r2SCAN predicts that Zr6PdIn (#139) has an interband ε2 (0.5 eV) of 95, an interband ε2 (0.75 eV) of 61, an interband ε2 (1 eV) of 49, an interband ε2 (1.25 eV) of 37, an interband ε2 (1.5 eV) of 29 and an interband ε2 (2 eV) of 24.
r2SCAN gives Pd3Cu2Au4 (C2/m) an interband ε2 (0.5 eV) of 51, an interband ε2 (0.75 eV) of 40, an interband ε2 (1 eV) of 28, an interband ε2 (1.25 eV) of 23, an interband ε2 (1.5 eV) of 21 and an interband ε2 (2 eV) of 15.
r2SCAN gives Ca4MgPt (#216) an interband ε2 (3 eV) of 3.2 and an interband ε2 (5 eV) of 3.3.
r2SCAN gives TiMoZn2 (#123) an interband ε2 (3 eV) of 21 and an interband ε2 (5 eV) of 5.5.
r2SCAN gives AlGe (Cm) an interband ε2 (3 eV) of 20 and an interband ε2 (5 eV) of 7.6.
r2SCAN gives Sc3NiGa3 (#12) an interband ε2 (0.5 eV) of 53, an interband ε2 (0.75 eV) of 46, an interband ε2 (1 eV) of 38, an interband ε2 (1.25 eV) of 30, an interband ε2 (1.5 eV) of 23 and an interband ε2 (2 eV) of 15.
r2SCAN gives Cu2Zn (#141) an interband ε2 (0.5 eV) of 52, an interband ε2 (0.75 eV) of 13, an interband ε2 (1 eV) of 6.1, an interband ε2 (1.25 eV) of 3.8, an interband ε2 (1.5 eV) of 3.2 and an interband ε2 (2 eV) of 1.9.
r2SCAN predicts that PdPt5Sb2 (#55) has an interband ε2 (0.5 eV) of 58, an interband ε2 (0.75 eV) of 36, an interband ε2 (1 eV) of 28, an interband ε2 (1.25 eV) of 29, an interband ε2 (1.5 eV) of 32 and an interband ε2 (2 eV) of 31.
r2SCAN gives MgAu5Al (#123) an interband ε2 (3 eV) of 6.0 and an interband ε2 (5 eV) of 4.0.
r2SCAN predicts that ZnGa3As4 (#121) has an interband ε2 (3 eV) of 6.6 and an interband ε2 (5 eV) of 17.
r2SCAN+rVV10 predicts that La3CTe2 (#15) has an interband ε2 (0.5 eV) of 11, an interband ε2 (0.75 eV) of 2.1, an interband ε2 (1 eV) of 1.4, an interband ε2 (1.25 eV) of 1.6, an interband ε2 (1.5 eV) of 2.7 and an interband ε2 (2 eV) of 7.5.
r2SCAN predicts that V3PtC (#74) has an interband ε2 (0.5 eV) of 57, an interband ε2 (0.75 eV) of 59, an interband ε2 (1 eV) of 49, an interband ε2 (1.25 eV) of 36, an interband ε2 (1.5 eV) of 33 and an interband ε2 (2 eV) of 24.
r2SCAN+rVV10 gives RbAuTe (#194) an interband ε2 (3 eV) of 4.2 and an interband ε2 (5 eV) of 4.8.
r2SCAN predicts that RhZn6 (#65) has an interband ε2 (0.5 eV) of 59, an interband ε2 (0.75 eV) of 45, an interband ε2 (1 eV) of 36, an interband ε2 (1.25 eV) of 24, an interband ε2 (1.5 eV) of 17 and an interband ε2 (2 eV) of 13.
r2SCAN gives Y6As3P2Se (#12) an interband ε2 (0.5 eV) of 0.74, an interband ε2 (0.75 eV) of 0.23, an interband ε2 (1 eV) of 0.19, an interband ε2 (1.25 eV) of 0.24, an interband ε2 (1.5 eV) of 1.5 and an interband ε2 (2 eV) of 7.2.
r2SCAN+rVV10 gives Ba3AuO (#12) an interband ε2 (3 eV) of 2.2 and an interband ε2 (5 eV) of 4.5.
r2SCAN gives HfZr2C2 (#71) an interband ε2 (0.5 eV) of 26, an interband ε2 (0.75 eV) of 19, an interband ε2 (1 eV) of 17, an interband ε2 (1.25 eV) of 15, an interband ε2 (1.5 eV) of 15 and an interband ε2 (2 eV) of 14.
r2SCAN+rVV10 gives La4Y3ScSe8 (#166) an interband ε2 (3 eV) of 1.6 and an interband ε2 (5 eV) of 6.3.
r2SCAN gives Ca2Pd6Ge (#12) an interband ε2 (0.5 eV) of 71, an interband ε2 (0.75 eV) of 60, an interband ε2 (1 eV) of 38, an interband ε2 (1.25 eV) of 31, an interband ε2 (1.5 eV) of 23 and an interband ε2 (2 eV) of 16.
r2SCAN predicts that SrNiPdGa (#160) has an interband ε2 (0.5 eV) of 23, an interband ε2 (0.75 eV) of 8.9, an interband ε2 (1 eV) of 7.5, an interband ε2 (1.25 eV) of 19, an interband ε2 (1.5 eV) of 12 and an interband ε2 (2 eV) of 10.
r2SCAN gives TaNbGe4 (#12) an interband ε2 (3 eV) of 24 and an interband ε2 (5 eV) of 12.
r2SCAN predicts that Ta2NbAu (#65) has an interband ε2 (0.5 eV) of 76, an interband ε2 (0.75 eV) of 65, an interband ε2 (1 eV) of 55, an interband ε2 (1.25 eV) of 41, an interband ε2 (1.5 eV) of 32 and an interband ε2 (2 eV) of 20.
r2SCAN predicts that V6InSi (#200) has an interband ε2 (3 eV) of 19 and an interband ε2 (5 eV) of 9.2.
r2SCAN predicts that KRh2P2 (#139) has an interband ε2 (0.5 eV) of 5.6, an interband ε2 (0.75 eV) of 7.1, an interband ε2 (1 eV) of 8.8, an interband ε2 (1.25 eV) of 8.7, an interband ε2 (1.5 eV) of 7.2 and an interband ε2 (2 eV) of 7.6.
r2SCAN predicts that Ti2Ni2Sn (#136) has an interband ε2 (3 eV) of 18 and an interband ε2 (5 eV) of 9.9.
r2SCAN gives YbGaGe (P63/mmc) an interband ε2 (3 eV) of 17 and an interband ε2 (5 eV) of 8.8.
r2SCAN+rVV10 predicts that Zr4PTe4 (#12) has an interband ε2 (0.5 eV) of 5.2, an interband ε2 (0.75 eV) of 5.8, an interband ε2 (1 eV) of 8.3, an interband ε2 (1.25 eV) of 12, an interband ε2 (1.5 eV) of 15 and an interband ε2 (2 eV) of 20.
r2SCAN predicts that NbPd12Sn3 (#123) has an interband ε2 (3 eV) of 15 and an interband ε2 (5 eV) of 6.3.
r2SCAN+rVV10 gives CaLa4Y3Te8 (#166) an interband ε2 (3 eV) of 1.9 and an interband ε2 (5 eV) of 9.7.
r2SCAN+rVV10 gives ScTe3 (#11) an interband ε2 (0.5 eV) of 17, an interband ε2 (0.75 eV) of 13, an interband ε2 (1 eV) of 12, an interband ε2 (1.25 eV) of 12, an interband ε2 (1.5 eV) of 12 and an interband ε2 (2 eV) of 9.9.
r2SCAN+rVV10 gives In3BiTe (P21/m) an interband ε2 (0.5 eV) of 13, an interband ε2 (0.75 eV) of 17, an interband ε2 (1 eV) of 27, an interband ε2 (1.25 eV) of 46, an interband ε2 (1.5 eV) of 45 and an interband ε2 (2 eV) of 30.
r2SCAN predicts that Ba2PdGa3Sn4 (P-4m2) has an interband ε2 (3 eV) of 15 and an interband ε2 (5 eV) of 6.2.